Calculated properties

- rutile stannic oxide, N–Sb defect pair (N_O–Sb_Sn), charge +1, spin 1/2, about Cs symmetry, nucleus: Sn with 5 O at 2.02 to 2.07 Å and 1 N at 2.14 Å, 2.14 Å from the atom with the most spin: HSE06 (remark: the isotropic part lacks core polarization) isotropic ¹¹⁹Sn hyperfine coupling a 238 MHz, axial ¹¹⁹Sn hyperfine coupling b (A∥ = a + 2b) 8.33 MHz